[r2SCAN+rVV10 on rescaled r2SCAN geometries] tantalum metal [Im-3m, #229], vacancy-trapped boron, vacancies in equilibrium, under 1 bar each of B2H6 and H2, if no compound forms (remark: not checked against measurements): base-10 logarithm of the solid solubility of boron at 100 °C in atoms per matrix atom = -15.4, base-10 logarithm of the solid solubility of boron at 400 °C in atoms per matrix atom = -5.4
[rev-vdW-DF2] the reaction Ru(dmbd)(CO)3* → Ru(CO)3* + dmbd* on Ru(10-15) precovered with 1.2 dmbd per nm², 1.69 nm² cell, dmbd: 2,3-dimethylbutadiene: breaking Ru-C bond distance at the TS = 3.16 Å, transition-state imaginary-mode wavenumber with immobile slab atoms, sign dropped = 70 cm⁻¹, Bader charge on the adsorbate in the transition state (net) = -1.67 e, E_ZPE(TS) − E_ZPE(IS) = -0.03 eV
[r2SCAN+rVV10] Rh adatom on Os(0001) (remark: this method missed its lab check on metal adatoms): energy change on adsorbing an isolated atom on the surface (negative if bound) = -5.349 eV
[LAK with a full core hole on r2SCAN geometries] a-In–Ga–Zn–O with cation ratio In:Ga:Zn = 1:1:4, O atom (neighbours Ga at 1.92 Å (which has 4 O), Zn at 1.96 Å (4 O), Zn at 2.03 Å (3 O), Zn at 2.15 Å (5 O); 2.89 Å from the defect) at an O vacancy (charge 0; the missing O was bonded to 1 Ga and 2 Zn; nearest metals Ga at 1.5 Å, Zn at 1.7 Å, Zn at 2.2 Å, Zn at 3.1 Å and Zn at 3.2 Å), 1 eV broadening, energy scale calibrated to ZnO's measured peak (remark: such values missed their lab check; a learned potential made the glass): E_onset (O K-edge, σ = 0.25 Mb) = 531.89 eV, normalized first moment of the O K-edge XAS spectrum over 528–548 eV = 538.57 eV, 1st peak energy in O K-XANES (of 3 peaks) = 535.4 eV, absorption peak position E_peak at the O K edge (peak 2 of 3) = 537.1 eV, O K-edge XANES peak position (peak 3 of 3) = 540.0 eV
[r2SCAN ΔSCF on HSE06 geometries] (100)-oriented orthorhombic Hf0.5Zr0.5O2 on amorphous SiO2, Hf atom (bonded to 6 O at 2.01 to 2.72 Å and 1 F at 2.11 Å; bonded to the added F; 0.8 Å into the orthorhombic Hf0.5Zr0.5O2 from the interface) at an O vacancy with added F (charge -1; 0.7 Å into the orthorhombic Hf0.5Zr0.5O2 from the interface) in a stack (remark: atoms' shifts narrowly missed their lab check; one small model of the interface; the alloy is an ordered stand-in; the frozen core made Hf's shifts 21% too large in test molecules): Hf 4f core-level binding energy shift, referenced to the mean line inside orthorhombic Hf0.5Zr0.5O2 without the defect = -0.17 eV
[ωB97M-V/SMD//B3LYP-D4] HF-induced splitting of Y(OH)F(H2O)-OY(OH)2(H2O) (Y2O3 model cluster) at its Y–O bond with H3O⁺ as co-reactant under aqueous conditions, 3 further explicit waters, etchant at 1 mol/L, its parts already together, an alternative to the lowest path found, a path on which the metal first binds the new group (remark: this method missed its lab check; the metal has fewer neighbors than in many solids, so may react far more easily than its film; the metal may hold too few waters; ωB97M-V's barriers on metals are below measured ones; forms with a further bridge, which can be much lower, were left out): Δ‡G at 25 °C (greatest increase from the reactants or any preceding local minimum) = 55.8 kJ mol⁻¹
[HSE06 hybrid DFT] 1T-hafnium disulphide [P-3m1, #164], Te-on-S substitution: d_min(Te–S), q = +4 = 2.42 Å, Te displacement from the ideal lattice site, charge state +4 = 1.30 Å, d_min(Te–Hf), q = 0 = 2.85 Å, Te displacement from the ideal lattice site, charge state 0 = 0.37 Å
[BEEF-vdW on rev-vdW-DF2 geometries] bare (010) facet of the β polymorph of Ga2O3, ordered monolayer of the thiol C6H6S (R-SH → RS* + H*, R = phenyl, H* on a surface anion), 1.46 molecules per nm², 1 per cell (remark: this kind of calculation missed its lab check; such changes were mostly too negative): surface-dipole contribution to the work function change on coating (vacuum-level step, no band bending) = -1.09 eV